Computed values

According to r²SCAN+rVV10, CaYPt2 (space group Amm2) (remark: doubtful: it includes the strain energy of another functional's geometry) has a ΔE<sub>f</sub> of -1.14 eV/atom. At the LDA level, N4 Na2 Ti1 W1 (space group #82) (remark: doubtful: it includes the strain energy of another functional's geometry) shows a ΔE<sub>f</sub> of -1.01 eV/atom.